DFT results

| crystal | symmetry | case | functional | remark | result |
|---|---|---|---|---|---|
| Sn2SiS4 | P21/c | - | a learned potential, on slabs that it relaxed and DFT didn't | - | area-weighted surface energy of the Wulff shape (MLIP-relaxed slabs, no DFT relaxation) 0.28 J m⁻²; area fraction of the dominant facet family in the Wulff shape (MLIP-relaxed slabs, no DFT relaxation) 39 %; flatness of the Wulff polyhedron based on surface slabs relaxed only with a machine-learned force field 1.7; Wulff shape elongation (MLIP-relaxed slabs, no DFT relaxation) 1.1; ECS sphericity from MLFF-relaxed slabs without DFT relaxation 0.87 |
| TaRe3N6 | P63/mcm | - | DFT-r2SCAN | - | magnetic moment per atom 0.0 μ_B/atom |
| tetragonal ordered NaIn0.5Ga0.5Te2 | No. 82 | - | HSE06+D3 | - | calculated direct band gap 2.29 eV; density 4.67 g/cc |
| monoclinic ScZr23N32 | No. 6 | - | DFT-r2SCAN | - | shear modulus G 93 GPa; E-modulus 241 GPa |
| tetragonal Rh2NbGa (1 1 2) surface | No. 139 | sites: 1 | RPA, on RPBE's structures | - | RPA adsorption energy of H -0.54 eV |
| rhombohedral Mg8Si7PoF48 | No. 148 | - | DFT-HSE06 | - | heat of formation -3.4 eV per atom |
| orthorhombic Ca2Pd2Ga | No. 71 | - | DFT-r2SCAN | - | bulk modulus K 68 GPa |
| hexagonal Ni2Pt2As5 (0001) surface | No. 187 | - | DFT-r2SCAN | on (0001), next to As | r2SCAN H2S(g) dissociative chemisorption barrier 0.31 eV; Ea(H2S* dissociation, r2SCAN) 0.47 eV; transition-state energy ETS for dissociative adsorption of H2S (r²SCAN) 0.31 eV; r²SCAN co-adsorption energy of adjacent H2S fragments -0.47 eV |
| tetragonal CaSiAs2 | No. 122 | - | HSE06+D3 | - | calculated bandgap energy 1.4 eV |
| NaY11Zr3TcO24 | P1 | - | DFT-r2SCAN | - | V/N 14 Å3/atom |
| Ni2PtIn2Ga4 | P-3m1 | - | DFT-r2SCAN | - | bulk modulus K 101 GPa |
| cubic PtIn | No. 198 | - | DFT-r2SCAN | - | V/N 18 Å3/atom |
| orthorhombic ordered Ba0.5Ca0.5TiO3 (0 0 1) surface | No. 26 | - | DFT-r2SCAN | - | surface formation energy 1.3 J m⁻² |
| orthorhombic Cs2PdTe2 | No. 59 | - | GLLB-SC | - | calculated ΔEg (smallest vertical gap minus band gap, GLLB-SC) 0.62 eV |
| NiAl2O4 | Pnma | - | r2SCAN+U | - | shear modulus G 95 GPa; E-modulus 241 GPa |
| tetragonal Co2ZnGa4Ge | No. 84 | - | r2SCAN+rVV10 | - | V/N 15 Å3/atom |
| monoclinic Sn3O4F4 | No. 14 | - | r2SCAN+rVV10 | - | V/N 13 Å3/atom |
| tetragonal CuAlSi2N4 (1 1 0) surface | No. 82 | - | DFT-r2SCAN | - | surface formation energy 3.2 J m⁻² |
| tetragonal Mg3Al2As4 | No. 111 | - | DFT-r2SCAN | - | shear modulus G 37 GPa; E-modulus 93 GPa |
| orthorhombic Hf11Au6N6 (0 1 0) surface | No. 63 | - | DFT-r2SCAN | - | r²SCAN adsorption energy E_ads of molecularly adsorbed H2O -1.17 eV |
| tetragonal Fe3AlSi2 | No. 123 | - | DFT-r2SCAN | - | density 6.58 g/cc; E_compound − E_competing phases 18 meV/atom; cohesive energy per atom 4.76 eV per atom; DOS at the Fermi level 0.51 per eV per atom |
| tetragonal TaNbAu | No. 129 | - | DFT-PBEsol | - | density 15.01 g/cc; E_compound − E_competing phases 28 meV/atom; DOS at the Fermi level 0.83 per eV per atom |
| rhombohedral ZnAl31As31Po | No. 160 | - | r2SCAN, from the elastic constants | - | polycrystalline longitudinal sound velocity 5.86 km/s; vt (polycrystal) 3.36 km/s; θD from the elastic constants Cij 387 K |
| tetragonal CaMgB4C4 | No. 125 | - | r2SCAN+rVV10 | - | density 2.65 g/cc; E_compound − E_competing phases 72 meV/atom; cohesive energy per atom 6.27 eV per atom |